Calculated properties

| Compound | System | Functional | Remark | Result |
|---|---|---|---|---|
| surface-hydroxylated (-111)-oriented monoclinic HfO2 carrying 2.3 terminally bound and 2.3 bridged OH per nm² | reaction Ru(dmbd)(CO)3 → Ru(dmbd)(CO)2* + CO (Ru(dmbd)(CO)3 = tricarbonyl(2,3-dimethylbutadiene)ruthenium), 1.31 nm² cell, gas at 10 Pa | transition-state theory on r2SCAN+rVV10 | this method missed its lab check on sticking probabilities; with estimated vibrations | Arrhenius parameter E_a for the rate constant from the adsorbed state at 250 °C 1.53 eV; log10 of the prefactor of the reaction from the adsorbed state in s⁻¹ at 250 °C 13.6; log10 of the rate constant from the adsorbed state in s⁻¹ at 250 °C -1.1; decadic logarithm of the reverse reaction rate constant, k in s⁻¹, at 250 °C 4.3; log10 of the reaction probability at 250 °C -10.2 |
| bare Ru(10-10) | reaction Ru(EtCp)2 → C14H17Ru* + H* (by C-H scission; Ru(EtCp)2 = bis(ethylcyclopentadienyl)ruthenium), 0.92 nm² cell | RPBE//r2SCAN+rVV10 | r2SCAN+rVV10 missed its lab check on barriers; crowded by its periodic images; its electronic state is in doubt; r2SCAN+rVV10's magnetism here may be an artefact | energy of the transition state with respect to the separated reactants 0.09 eV |
| bare TiN(100) slab | reaction Si2Cl6 → SiCl3* + SiCl3* at a full inhibitor layer of butanethiol (bound by BuSH → C4H9S* + ½ H2; 5.6 per nm²), less one molecule per cell,, 1.78 nm² cell, gas at 10 Pa | transition-state theory on r2SCAN+rVV10 | not checked against measurements; from a constrained structure, not a true saddle; the final products' energy is unknown; the reference layer relaxed to a lower form; with estimated vibrations | log10 of net reaction events per site per second at 250 °C, disregarding competing reactions -31.5; log10 of net reaction events per site per second at 400 °C, disregarding competing reactions -24.8; log10 of net reaction events per site per second at 550 °C, disregarding competing reactions -20.5 |
| uncovered cubic TaN(100) in a distorted form | reaction Ru(EtCp)2 → C14H17Ru* + H* (by C-H scission, on the surface's metal atoms; Ru(EtCp)2 = bis(ethylcyclopentadienyl)ruthenium), 1.54 nm² cell | optB88-vdW//r2SCAN+rVV10 | r2SCAN+rVV10 missed its lab check on barriers; a higher saddle may lie on the way; a structure isn't fully relaxed; its electronic state is in doubt; the ideal slab's distortion is peculiar to this cell | activation energy from the adsorbed state 1.01 eV; energy of the transition state with respect to the separated reactants -0.08 eV |
| amorphous SiO2 with 4.1 OH per nm² | reaction C10H23OSi* + H* → C10H24OSi at a full inhibitor layer of (dimethylamino)dimethyl(octyl)silane (bound by SiMe2(nOct)(NMe2) + H* → SiC10H23* + C2H7N; 2.8 per nm²), 1.45 nm² cell | transition-state theory on r2SCAN+rVV10 | this method missed its lab check on layers' densities and losses; a higher saddle may lie on the way; an unconfirmed saddle; one patch of a glass that a learned potential made; the loss may only thin the layer; the slab has a lower form; with estimated vibrations | log10 of net reaction events per site per second at 150 °C, disregarding competing reactions -13.8; log10 of net reaction events per site per second at 250 °C, disregarding competing reactions -7.2; log10 of net reaction events per site per second at 350 °C, disregarding competing reactions -2.8; log10 of net reaction events per site per second at 450 °C, disregarding competing reactions 0.2 |
| pristine W(110) | reaction MoCl5 → MoCl5* (between the inhibitors) at a full inhibitor layer of pinacolborane (bound by HBpin → BC6H12O2* + ½ H2; 2.7 per nm²), 1.48 nm² cell | rev-vdW-DF2//r2SCAN+rVV10 | not checked against measurements; the inhibitors move aside, over an unknown barrier; the top may be a constrained point on the way into the layer | energy of the transition state with respect to the separated reactants -0.55 eV |
| AlN(0001), with NH2 on three in four of the top Al atoms and NH3 on the rest, carrying the product of RuCpEt(CO)2 → Ru(C5H5)Et(CO)* + CO | H2 adsorbed, 1.00 nm² cell | r2SCAN+rVV10 | the polar slab has an unscreened field; the precursor's own reaction is doubtful | shortest adsorbate–surface H–O distance (H of the adsorbate, O of the surface) 2.94 angstrom; net Bader charge of the adsorbed molecule 0.00 e |
| amorphous Al2O3 with 7.2 OH per nm², carrying the product of O-H* + RuCp2 → O-Ru(C5H5)* + CpH | reaction Ru(C5H5)* + H2 → RuH(C5H5)* + H* (with that H on an atom that held the fragment), 1.11 nm² cell, gas at 10 Pa | transition-state theory on HSE06-D3(BJ)//r2SCAN+rVV10 | not checked against measurements; a bond of the adsorbed molecule is much longer than in the gas; one patch of a glass that a learned potential made; the product can fall back, so it assumes a further step that takes 1 s; the slab has a lower form | log10 of net reaction events per site per second at 150 °C, disregarding competing reactions -12.9; log10 of net reaction events per site per second at 250 °C, disregarding competing reactions -12.5; log10 of net reaction events per site per second at 350 °C, disregarding competing reactions -12.2; log10 of net reaction events per site per second at 450 °C, disregarding competing reactions -12.0 |
| OH-covered wurtzite CoO(0001) (5.7 bridging OH/nm²) as a model for the native oxide on Co | reaction Ru(tmm)(CO)3 → Ru(tmm)(CO)2* + CO (Ru(tmm)(CO)3 = tricarbonyl(trimethylenemethane)ruthenium) at a full inhibitor layer of aniline (bound by aniline + OH* → C6H6N* + H2O; 3.6 per nm²), less one molecule per cell,, 1.40 nm² cell, gas at 10 Pa | transition-state theory on optB88-vdW//r2SCAN+rVV10 | not checked against measurements; from a constrained structure, not a true saddle; this method nearly closes the oxide's gap; with estimated vibrations | log10 of the rate constant from the adsorbed state in s⁻¹ at 250 °C 3.0 |
| pristine Cu(111) | tetrakis(dimethylamido)hafnium adsorbed on a full inhibitor layer of butanoic acid (bound by nPrCOOH → C4H7O2* + ½ H2; 6.1 per nm²), 1.48 nm² cell | rev-vdW-DF2//r2SCAN+rVV10 | not checked against measurements | non-dissociative adsorption energy (negative if bound) -0.51 eV |
| β-Si3N4(0001) slab carrying 6.0 OH and 6.0 NH surface groups per nm² | reaction O-H* + Ru(C6H6)(chd) → O-Ru(C6H6)(chd·H)* (Ru(C6H6)(chd) = (benzene)(1,3-cyclohexadiene)ruthenium), 1.50 nm² cell | r2SCAN+rVV10 | this method missed its lab check on barriers; a lower path may exist; the saddle may be that of another motion; the slab has a lower form | activation energy from the adsorbed state 0.81 eV; energy of the transition state with respect to the separated reactants 0.03 eV |